Simulation summary

With HSE06@PBE, we obtain for NaLiTaNbO₆ (R3, rhombohedral) a calculated smallest direct gap of 5.083 eV.